Ru(0001), with a full layer of H in fcc hollows, reaction Hf(MeCp)2Me(OMe) → C14H19HfO* + H* (by C-H scission; Hf(MeCp)2Me(OMe) = methoxo(methyl)bis(methylcyclopentadienyl)hafnium), 1.01 nm² cell by RPBE//r2SCAN+rVV10 (remark: r2SCAN+rVV10 missed its lab check on barriers; crowded by its periodic images) -> activation barrier relative to the adsorbed state 1.88 eV
Si(100)-(2×1), with one H on each dimer atom, carrying the product of Si-H* + MoO2Cl2 → Si-MoO2Cl* + HCl (with one of its O inserted into a bond of the surface), reaction MoOCl(μ-O)* + H2 → MoHO(μ-O)* + HCl, 1.18 nm² cell by r2SCAN+rVV10 (remark: not checked against measurements; a barrierless path may exist; a lower path may exist; a spin crossing wasn't calculated; the precursor's own reaction is doubtful) -> activation barrier relative to the adsorbed state 1.39 eV
clean TiN(100) surface, tricarbonyl(trimethylenemethane)ruthenium adsorbed on a full inhibitor layer of pinacolborane (bound by HBpin → HBpin*; 2.2 per nm²), less one molecule per cell,, 1.78 nm² cell, gas at 10 Pa by transition-state theory on r2SCAN+rVV10 (remark: not checked against measurements; its electronic state is in doubt; the inhibitors move aside, over an unknown barrier; with estimated vibrations) -> common logarithm of the fraction of sites occupied by the intact molecule at equilibrium at 250 °C, disregarding reactions -3.6
clean W(110), reaction Hf(OiPr)4 → Hf(OiPr)3* + OiPr* (Hf(OiPr)4 = tetraisopropoxohafnium) at a full inhibitor layer of aniline (bound by aniline → C6H6N* + ½ H2; 2.7 per nm²), less one molecule per cell,, 1.48 nm² cell by optB88-vdW//r2SCAN+rVV10 (remark: not checked against measurements) -> reaction energy with the products still adsorbed, referenced to the separated reactants -1.30 eV
bare (010) surface plane of NiSi (Pnma indexing, shortest cell edge along b), tricarbonyl(trimethylenemethane)ruthenium adsorbed on a full inhibitor layer of butanethiol (bound by BuSH → C4H9S* + H*; 4.4 per nm²), 1.13 nm² cell by transition-state theory on r2SCAN+rVV10 (remark: not checked against measurements; the slab has a lower form; with estimated vibrations) -> activation energy of non-dissociative desorption at 250 °C (Arrhenius) 0.47 eV, log₁₀ of the Arrhenius prefactor for desorption of the intact molecule, in s⁻¹, at 250 °C 17.6, log10(k_des/s⁻¹) for molecular desorption at 150 °C 11.9, log10(k_des/s⁻¹) for molecular desorption at 250 °C 13.0
amorphous HfO2 with 6.7 OH per nm², reaction O-H* + Hf(NMe2)4 → O-Hf(NMe2)3* + HNMe2 (Hf(NMe2)4 = tetrakis(dimethylamido)hafnium) at a full inhibitor layer of octylphosphonic acid (bound by OctPO3H2 + OH* → PC8H17O3* + H* + H2O; 5.0 per nm²), 1.19 nm² cell, gas at 10 Pa by transition-state theory on rev-vdW-DF2//r2SCAN+rVV10 (remark: not checked against measurements; from a constrained structure, not a true saddle; one patch of a glass that a learned potential made; the final products' energy is unknown; the reference layer relaxed to a lower form; with estimated vibrations) -> log10 of the site-normalised net rate (s⁻¹) at 150 °C, parallel reactions not considered -193.5, log10 of the site-normalised net rate (s⁻¹) at 250 °C, parallel reactions not considered -157.6, log10 of the site-normalised net rate (s⁻¹) at 350 °C, parallel reactions not considered -133.1
clean Cu(111), reaction AlHMe2 → AlHMe* + Me* (AlHMe2 = hydridodimethylaluminium) at a full inhibitor layer of aniline (bound by aniline → C6H6N* + ½ H2; 5.4 per nm²), 1.48 nm² cell, gas at 10 Pa by transition-state theory on rev-vdW-DF2//r2SCAN+rVV10 (remark: not checked against measurements; an inhibitor lifts off the surface, over an unknown barrier; from a constrained structure, not a true saddle; includes a rearrangement of the surface; other bonds change too; the inhibitors move aside, over an unknown barrier; the product can fall back, so it assumes a further step that takes 1 s; the top may be a constrained point on the way into the layer; with estimated vibrations) -> log10 of the site-normalised net rate (s⁻¹) at 150 °C, parallel reactions not considered -6.7, log10 of the site-normalised net rate (s⁻¹) at 250 °C, parallel reactions not considered -7.7, log10 of the site-normalised net rate (s⁻¹) at 350 °C, parallel reactions not considered -8.4
wurtzite CoO(0001) with 5.7 bridging OH per nm² (a model of cobalt's native oxide), reaction MoO2Cl2 → MoO2Cl2* (between the inhibitors) at a full inhibitor layer of 3-hexyne (bound by hexyne + H* → C6H11*; 2.8 per nm²), less one molecule per cell,, 1.40 nm² cell, gas at 10 Pa by transition-state theory on r2SCAN+rVV10 (remark: not checked against measurements; a lower path may exist; a surface atom is drawn up, over an unknown barrier; from a constrained structure, not a true saddle; the reference layer relaxed to a lower form; the top may be a constrained point on the way into the layer; with estimated vibrations) -> log10 of the site-normalised net rate (s⁻¹) at 250 °C, parallel reactions not considered -7.1, log10 of the site-normalised net rate (s⁻¹) at 400 °C, parallel reactions not considered -2.5, log10 of the site-normalised net rate (s⁻¹) at 550 °C, parallel reactions not considered -0.5
amorphous Si3N4 with 4.3 NH2 and 4.3 NH per nm², reaction Ir(MeCp)(chd) → Ir(MeCp)* + chd (Ir(MeCp)(chd) = (1,3-cyclohexadiene)(methylcyclopentadienyl)iridium), 1.16 nm² cell by r2SCAN+rVV10 (remark: one patch of a glass that a learned potential made; the saddle covers only part of the step; the slab has a lower form) -> Bader charge of the reacting N atom at the transition state -1.55 e, Bader charge of the reacting Ir atom at the transition state 0.60 e
non-crystalline SiO2 with 4.1 surface OH groups per square nanometer, reaction [C7H5O2]* + MoO2Cl2 → Cl* + [C7H5O2]MoO2Cl at a full inhibitor layer of benzoic acid (bound by PhCOOH + OH* → C7H5O2* + H2O; 3.4 per nm²), 1.45 nm² cell by HSE06-D3(BJ)//r2SCAN+rVV10 (remark: not checked against measurements; one patch of a glass that a learned potential made; the by-product is still bonded; the slab has a lower form) -> reaction energy from separated reactants to an intermediate with the byproduct still bound 0.57 eV
amorphous MoO3 with 4.1 OH per nm² (a model of molybdenum's native oxide), carrying the product of Ru(dmbd)(CO)3 → Ru(dmbd)(CO)2* + CO, reaction Ru(dmbd)(CO)2* + H2 → Ru(dmbd)(CO)2(H2) (which leaves the surface), 1.46 nm² cell by HSE06-D3(BJ)//r2SCAN+rVV10 (remark: not checked against measurements; a structure isn't fully relaxed; its electronic state is in doubt; one patch of a glass that a learned potential made; the precursor's own reaction is doubtful) -> reaction energy with the products still adsorbed, referenced to the separated reactants -0.07 eV, gaseous product desorption energy 1.19 eV
bare Ru(0001) versus α-cristobalite SiO2(101) with 4.9 Si-H per nm², initial uptake of (1-ethyl-1,4-cyclohexadiene)(ethylbenzene)ruthenium with no inhibitor, precursor at 10 Pa by transition-state theory on r2SCAN+rVV10 (no better than guessing on published processes) (remark: this method missed its lab check on sticking probabilities; first steps on ideal surfaces, not a film's selectivity; the limits are for a further step that takes 1 s or no time; this approach missed its lab check on selectivity; uptake on H-terminated cristobalite is rough; uptake on Ru(0001) may be too high) -> lower bound of the common logarithm of the ratio of the uptake rate on Ru(0001) to that on H-terminated cristobalite SiO₂ at 150 °C 14.6, lower bound of the common logarithm of the ratio of the uptake rate on Ru(0001) to that on H-terminated cristobalite SiO₂ at 250 °C 12.7, upper limit of log10 of the precursor uptake rate on Ru(0001) divided by that on the H-terminated cristobalite surface at 150 °C 15.9, upper limit of log10 of the precursor uptake rate on Ru(0001) divided by that on the H-terminated cristobalite surface at 250 °C 13.7
AlN(0001), with NH2 on three in four of the top Al atoms and NH3 on the rest, carrying the product of N-H* + Mo(NMe2)4 → N-Mo(NMe2)3* + HNMe2, H2 adsorbed, 1.00 nm² cell by r2SCAN+rVV10 (remark: the polar slab has an unscreened field; the precursor's own reaction is doubtful; the reference surface relaxed to a lower form) -> adsorption-induced dipole moment per cell, positive if its positive end points away from the surface 0.00 e Å, zero-point vibrational energy correction to E_ads 0.04 eV, harmonic-limit adsorption entropy at 250 °C, 1 bar -66 J/(mol K)
clean Pt(111), reaction Hf(NMe2)4 → C8H23HfN4* + H* (by C-H scission; Hf(NMe2)4 = tetrakis(dimethylamido)hafnium) at a full inhibitor layer of butanal (bound by butanal → C4H7O* + ½ H2; 5.4 per nm²), 1.67 nm² cell by r2SCAN+rVV10 (remark: an unconfirmed saddle; the inhibitors move aside, over an unknown barrier; the reference layer relaxed to a lower form) -> Bader charge of the reacting C atom at the transition state 0.58 e, Bader charge of the reacting H atom at the transition state -0.04 e
clean Co(0001), reaction [C5H7O2]* + CoCp(CO)2 → [C5H7O2]Co(C5H5)(CO)* + CO (CoCp(CO)2 = dicarbonyl(cyclopentadienyl)cobalt) at a full inhibitor layer of acetylacetone (enol) (bound by Hacac → C5H7O2* + ½ H2; 2.7 per nm²), less one molecule per cell,, 1.47 nm² cell, gas at 10 Pa by transition-state theory on rev-vdW-DF2//r2SCAN+rVV10 (remark: not checked against measurements; from a constrained structure, not a true saddle; the product can fall back, so it assumes a further step that takes 1 s; with estimated vibrations) -> log10 of the site-normalised net rate (s⁻¹) at 150 °C, parallel reactions not considered -11.1, log10 of the site-normalised net rate (s⁻¹) at 250 °C, parallel reactions not considered -5.9, log10 of the site-normalised net rate (s⁻¹) at 350 °C, parallel reactions not considered -2.3
hydroxylated (0001) face of hexagonal La2O3 at an areal OH density of 10.0 nm⁻², reaction [C4H9S]* + HfCl4 → Cl* + [C4H9S]HfCl3 at a full inhibitor layer of butanethiol (bound by BuSH + OH* → C4H9S* + H2O; 5.8 per nm²), 1.20 nm² cell, gas at 10 Pa by transition-state theory on r2SCAN+rVV10 (remark: not checked against measurements; a higher saddle may lie on the way; from a constrained structure, not a true saddle; other bonds change too; the slab has a lower form; the surface has many forms, and lower ones may exist; with estimated vibrations) -> log10 of the site-normalised net rate (s⁻¹) at 150 °C, parallel reactions not considered -24.0, log10 of the site-normalised net rate (s⁻¹) at 250 °C, parallel reactions not considered -19.9, log10 of the site-normalised net rate (s⁻¹) at 350 °C, parallel reactions not considered -17.0